Computed values

Q: What does r²SCAN+rVV10 give for Ta3SBr6Cl (#156)?
A: The field gradient Vzz (Ta) is -20.6 ×10²¹ V/m², the field gradient's asymmetry (Ta) is 0.01, the quadrupole coupling size (Ta) is 1579 MHz, the highest NQR line (Ta) is 338 MHz, the field gradient Vzz (S) is -1.14 ×10²¹ V/m² and the field gradient's asymmetry (S) is 0.00.